HISS gives an O vacancy near the interface of Al2O3 on As-terminated In0.5Ga0.5As(001) (1.8 Å into the amorphous Al2O3 from interface 1, the upper As-terminated (001) face of In0.5Ga0.5As against Al2O3, at a site bonded to 4 Al) (remark: one site in one model; one charge is only metastable; the glass itself may hold the carrier; the same calculation in HSE06 missed its lab check) a defect transition level (0/-1) above EV of In0.5Ga0.5As of 1.46 eV, a defect transition level (0/-2) above EV of In0.5Ga0.5As of 1.27 eV and a defect transition level (-1/-2) above EV of In0.5Ga0.5As of 1.07 eV.